## Hf3CN [R3m, No. 160]
PET-OMAD-S (machine-learned potential) results
shear modulus (Hill average): 102.9 GPa
Young's modulus (Hill average): 258.5 GPa
elastic constant C11: 346.9 GPa
elastic constant C12: 82.70 GPa
elastic constant C13: 100.2 GPa
elastic constant C33: 329.4 GPa

## MgSnAs2 [I-42d], on the lattice of MgGeAs2
GGA-PBEsol results
shear modulus (Hill average): 16.32 GPa
Young's modulus (Hill average): 45.81 GPa
elastic constant C11: 99.93 GPa
elastic constant C12: 71.41 GPa
elastic constant C13: 74.15 GPa

## CdCl2 [R-3m]
DFT-LDA results
shear modulus (Hill average): 13.07 GPa
Young's modulus (Hill average): 34.37 GPa
elastic constant C11: 63.51 GPa
elastic constant C12: 26.87 GPa
elastic constant C13: 19.52 GPa

## In6GaP2As5 [R3m, No. 160]
PET-MAD-S 1.6 (machine-learned potential) results
shear modulus (Hill average): 27.17 GPa
Young's modulus (Hill average): 70.65 GPa
elastic constant C11: 100.4 GPa
elastic constant C12: 40.59 GPa
elastic constant C13: 34.34 GPa
elastic constant C33: 111.6 GPa

## GeZrO4 [Cmmm, No. 65]
SevenNet-0 (machine-learned potential) results
shear modulus (Hill average): 96.62 GPa
Young's modulus (Hill average): 248.9 GPa
Poisson's ratio (Hill average): 0.288
longitudinal speed of sound in a polycrystal: 7.695 km/s
transverse speed of sound in a polycrystal: 4.197 km/s
elastic Debye temperature: 617.5 K

## Fe2CoPtNi4 [Pmm2]
EAM (force field) results
shear modulus (Hill average): 60.52 GPa
Young's modulus (Hill average): 162.6 GPa
Poisson's ratio (Hill average): 0.343
longitudinal speed of sound in a polycrystal: 4.804 km/s
transverse speed of sound in a polycrystal: 2.348 km/s
elastic Debye temperature: 349.4 K

## CaMg2Sb2 [P-3m1, No. 164]
r²SCAN results
shear modulus (Hill average): 29.48 GPa
Young's modulus (Hill average): 72.21 GPa
elastic constant C11: 87.08 GPa
elastic constant C12: 29.39 GPa
elastic constant C13: 21.84 GPa

## Zn4GeSiO8 [I-4]
MACE-MPA-0+D3(BJ) (machine-learned potential) results
shear modulus (Hill average): 38.39 GPa
Young's modulus (Hill average): 104.5 GPa
elastic constant C11: 148.2 GPa
elastic constant C12: 107.8 GPa
elastic constant C13: 111.5 GPa
elastic constant C33: 168.6 GPa